At the HSE06, as a correction to r2SCAN level, the (100) surface plane of double perovskite Ba2CaTeO6 (remark: from the mean of two faces 0.9 eV apart; about 1.5 eV less on a face of like energy) shows an EA (HSE06) of 0.50 eV and an ionisation energy calculated with HSE06 of 5.85 eV.